We ran PBEsol ΔSCF on r2SCAN+rVV10 geometries on a surface Ir atom (bonded to 9 Ir, and to Ir of the adsorbate; level with the adsorbate-free surface's top heavy atom; one of 2 alike) beside intact adsorbed (1,5-cyclooctadiene)(ethylcyclopentadienyl)iridium on clean Ir(111) (adsorbed at a surface density of 0.63 × 10¹⁴ per cm²) (remark: its lab check passed, but had no case like this; partly dissociated, with a bond stretched by over 18%) and found that its BE(Ir 4f7/2) relative to the Fermi edge with single-line experimental calibration is 60.45 eV and its Ir 4f7/2 CLS relative to the substrate component is -0.36 eV.